Computed values

| Formula | Space group | Case | Theory | Remark | Electron affinity (EA) [eV] |
|---|---|---|---|---|---|
| ZrTeHI | - | antimony incorporated on the tellurium sublattice in a sheet, substitution level 1/9 | HSE06 | doubtful | 3.74 |
| Ra2SrPo3 | P-3m1 | (10-10) face, 8.7 Å thick film | TM | - | 3.07 |